{"compound": "gaseous Zn(Me-amd)", "system": "name: (N,N'-dimethylacetamidinato)zinc", "method": "G0W0@ωB97X-D3(BJ)//ωB97X-D3(BJ)", "remark": "not checked against measurements", "electron binding energy of occupied level 13, numbered downward from the highest with degenerate levels taken together [eV]": 15.5, "electron binding energy of occupied level 14, numbered downward from the highest with degenerate levels taken together [eV]": 15.6, "electron binding energy of occupied level 15, numbered downward from the highest with degenerate levels taken together [eV]": 15.9, "electron binding energy of occupied level 16, numbered downward from the highest with degenerate levels taken together [eV]": 16.1, "electron binding energy of occupied level 17, numbered downward from the highest with degenerate levels taken together [eV]": 16.2, "electron binding energy of occupied level 18, numbered downward from the highest with degenerate levels taken together [eV]": 16.5}
{"compound": "AlSb (110) surface, otherwise clean", "system": "reaction CH3* + H* → CH4(g) (recombinative desorption) at two top atoms that face each other across a trough (Al-CH3 and Sb-H), 1.61 nm² surface cell", "method": "transition-state theory on RPBE//r2SCAN+rVV10", "remark": "r2SCAN+rVV10 missed its lab check on barriers", "log10[k(400 °C)/s⁻¹]": 4.3, "log10[k(550 °C)/s⁻¹]": 5.7, "log10[k(700 °C)/s⁻¹]": 6.7}
{"compound": "hexagonal La2O3", "space_group": "P-3m1", "system": "aluminum-nitrogen pair (Al_La–N_O), charge 0, spin 1/2, on the O site with 6 La at a mean 2.73 Å, about Cs symmetry, nucleus: O with 4 La at 2.36 to 2.48 Å, 4.75 Å from the atom with the most spin", "method": "PBEsol on HSE06 geometries", "remark": "this charge is never the stable one", "isotropic hyperfine parameter a for ¹⁷O [MHz]": -8.30, "¹⁷O anisotropic hfi parameter (A∥ − a)/2 [MHz]": -4.89, "¹⁷O quadrupolar coupling constant CQ [MHz]": -0.53, "atomic spin population (Voronoi partitioning) [electrons]": 0.032}
{"compound": "bare Mo(110)", "system": "one impact of a neutral 50 eV Ar atom, incident along the normal, aimed at a point 0.1 Å from the highest Mo atom, on a line that passes 0.10 Å from Mo at the top and 1.47 Å from Mo 2.1 Å below the top, slab at 0 K", "method": "PBEsol on r2SCAN geometries", "remark": "not checked against measurements; not converged with the k-mesh; one trajectory, not a mean", "ΔE from the pre-impact slab and free projectile to the relaxed slab and everything that left it, at rest [eV]": 3.04}
{"compound": "Ni(tmeda)Cl2 + O → Ni(CH3N(CH3)CH2CHN(CH3)CH3)Cl2 + OH in the gas phase", "system": "tmeda: tetramethylethylenediamine", "method": "ωB97M-V//ωB97X-D3(BJ)", "remark": "this method missed its lab check on transition metals' reaction enthalpies; spin-contaminated", "enthalpy of reaction at 298 K [kJ/mol]": -54.6, "ΔGr at 1 bar and 100 °C [kJ/mol]": -69.5, "ΔGr at 1 bar and 200 °C [kJ/mol]": -73.3, "ΔGr at 1 bar and 300 °C [kJ/mol]": -77.1, "ΔGr at 1 bar and 400 °C [kJ/mol]": -80.8}
{"compound": "diamond cubic Si", "space_group": "Fd-3m", "system": "gold-tin pair (Au_Si–Sn_Si), charge +1, spin 1, about C3v symmetry, nucleus: Si with 4 Si at 2.35 to 2.36 Å, 7.72 Å from the atom with the most spin, mean of 6 alike", "method": "PBEsol on HSE06 geometries", "remark": "the ground state is unsure; the isotropic part lacks core polarization", "A_iso(²⁹Si) [MHz]": -2.70, "axial component b of the ²⁹Si hyperfine tensor (A∥ = a + 2b) [MHz]": -1.07}
{"compound": "product complex of the gas-phase protolysis Rh(C2H4)2(acac) + N2H4 → Rh(NH2NH)(C2H4)2 + Hacac", "system": "singlet; Hacac: acetylacetone (enol), acac: acetylacetonate", "method": "ωB97X-D3(BJ)", "d(H–O) for the bond formed by the reaction [angstrom]": 1.01, "Mayer bond order of the H–O bond formed in the reaction": 0.86}
{"compound": "otherwise clean Si0.5Ge0.5(001)-2×1 with its in-plane lattice constant fixed to that of Si (strain −2.0%)", "system": "reaction AlCl2* → AlCl* + Cl* (decomposition of an adsorbed fragment; the group's Cl moves to a surface Si atom that is two bonds from its site, and its Al atom bonds to a surface Si atom that is bonded to its site) at the two atoms of one dimer (Si-AlCl2 and Si-Cl), 2.36 nm² surface cell", "method": "HSE06-D3(BJ)//r2SCAN+rVV10", "remark": "r2SCAN+rVV10 missed its lab check on barriers; one random arrangement of the alloy; the surface rearranged as it relaxed", "ΔE‡ [eV]": 0.10, "reverse barrier height Eb,rev [eV]": -0.01}
{"compound": "gas-phase dissociation BH(tBu)2⁺ → BH(tBu) + tBu⁺", "method": "ωB97M-V//ωB97X-D3(BJ)", "remark": "not checked against measurements", "energy change on dissociation at 0 K [eV]": 1.85}
{"compound": "gas-phase protolysis Pt(CH3O)(MeCp)(CH3)2 + CH3OH → Pt(CH3O)2(MeCp)(CH3) + CH4", "method": "PBE0-D3(BJ)//ωB97X-D3(BJ)", "remark": "the same calculation in ωB97M-V missed its lab check on activation energies; part of the path wasn't followed, so the barrier may be higher", "enthalpic barrier at 298 K from infinitely separated reactants along the singlet reaction path [kJ/mol]": 148.4}
{"compound": "interstitial O near the interface of SiO2 on 4H-SiC(11-20)", "system": "1.7 Å into the 4H-SiC from interface 2, bonded to 3 Si at charge +2, bonded to 1 C + 1 Si at charge -2", "method": "HSE06", "remark": "one site in one model; the defect moves or rebonds away from this site", "net spin moment of the cell at charge +2 [Bohr magnetons]": 0.00, "d_min of the O atom (bond to Si, q = +2) [angstrom]": 1.832, "IAO partial charge on O (charge state +2) [e]": -0.78}
{"compound": "surface decomposition of CH3NC(CH3)N* to CH3NC(CH2)N* + H* on the Al termination of NiAl(100)", "method": "r2SCAN+rVV10//rev-vdW-DF2", "remark": "not checked against measurements", "ΔE_rxn (species adsorbed separately) [eV]": -0.60}
{"compound": "MgO", "space_group": "Fm-3m", "system": "B on Mg's site next to B on Mg's site, charge +1, spin 1/2, about C2 symmetry, nucleus: O with 1 B at 1.49 Å and 5 Mg at 2.10 to 2.38 Å, 1.49 Å from the atom with the most spin, mean of 2 alike", "method": "PBEsol on HSE06 geometries", "remark": "this charge is never the stable one", "isotropic hyperfine parameter a for ¹⁷O [MHz]": -19.1, "¹⁷O anisotropic hfi parameter (A∥ − a)/2 [MHz]": -9.38, "¹⁷O quadrupolar coupling constant CQ [MHz]": -4.17, "atomic spin population (Voronoi partitioning) [electrons]": 0.056}
{"compound": "ZrSi2", "space_group": "Cmcm", "system": "free-standing 0.99 nm thick (010) film, 6 atomic layers, both faces Si-terminated and cut 2.14 Å above the next Zr layer, 300 K, current along [100]", "method": "PBEsol + non-self-consistent spin-orbit coupling on rescaled r2SCAN geometries", "remark": "not checked against measurements", "ballistic conductance per unit width for a Fermi level shift of -0.2 eV [G₀/nm]": 11.4, "ballistic conductance per unit width for a Fermi level shift of -0.1 eV [G₀/nm]": 11.4, "ballistic conductance per unit width for a Fermi level shift of +0.1 eV [G₀/nm]": 9.73, "ballistic conductance per unit width for a Fermi level shift of +0.2 eV [G₀/nm]": 8.14}
{"compound": "gas-phase CoCl2 + CH3CH2I → Co(C2H5)Cl2I oxidative addition transition state", "system": "on the S = 1/2 spin surface", "method": "ωB97X-D3(BJ)", "imaginary frequency ν‡ (absolute value) [cm^-1]": 155, "internuclear distance R(Co–H) of the additional bond between the two reactant fragments [angstrom]": 1.90, "Mayer bond order of the extra cobalt–hydrogen bond connecting the two reactant fragments": 0.18, "overall charge on the first reactant's atoms by Hirshfeld (stockholder) partitioning [e]": -0.29, "excess of spin-up over spin-down electrons on the first reactant's atoms": 1.04}
{"compound": "t-ZrO2", "system": "substitutional lithium impurity at the zirconium site (Li_Zr)", "method": "r²SCAN", "remark": "this charge state isn't settled", "shortest Li–O separation, defect charge +3 [angstrom]": 1.87, "Li dopant offset from the lattice site at q = +3 [angstrom]": 0.58, "Li dopant offset from the lattice site at q = +2 [angstrom]": 0.55, "shortest Li–O separation, defect charge 0 [angstrom]": 1.90, "Li dopant offset from the lattice site at q = 0 [angstrom]": 0.55}